At the r2SCAN+rVV10 level, substitutional Pb on the Pd site in tetragonal FePtPdCu (I-4m2) (1 in 8) (remark: doubtful) shows a net spin moment of the cell of 31.35 μB.
According to DFT (PBEsol), substitutional Ti on the Sc site in tetragonal RbScO2 (I-42d) (1 in 8) (remark: doubtful) has a net spin moment of the cell of 0.185 μB and a largest spin moment on one atom of 0.136 μB.
According to DFT (LDA), a neutral Pb antisite on the In site in a sheet of In2PbF4 (28-atom cell) (remark: doubtful) has a net spin moment of the cell of 0.333 μB and a largest spin moment on one atom of 0.226 μB.
At the vdW-DF2 level, substitutional Re on the Si site in cubic BaSi2 (1 in 16) (remark: doubtful: the moment doesn't fit the electron count, so bands are partly filled on this k-mesh) shows a net spin moment of the cell of 0.658 μB and a largest spin moment on one atom of 0.195 μB.
According to DFT (r2SCAN), a neutral Mn-on-Pd antisite in MnPdO4 (P21/c) (36-atom cell) has a net spin moment of the cell of 3 μB and a largest spin moment on one atom of 2.575 μB.
According to DFT (LDA), substitutional Ag on the Mo site in α-MoO3 (Pnma) (12.5% Ag) (remark: doubtful: the moment doesn't fit the electron count, so bands are partly filled on this k-mesh) has a net spin moment of the cell of 2.541 μB and a largest spin moment on one atom of 1.039 μB.
At the GAM level, substitutional In on the Mg site in tetragonal MgCd3Po4 (I-42m) (1 in 4) (remark: doubtful) shows a net spin moment of the cell of 0.463 μB and a largest spin moment on one atom of 0.067 μB.
According to hybrid DFT (HSE06), substitutional Mn on the Cu site in cubic CuSbSe (P213) (25% Mn) has a net spin moment of the cell of 2.551 μB and a largest spin moment on one atom of 3.472 μB.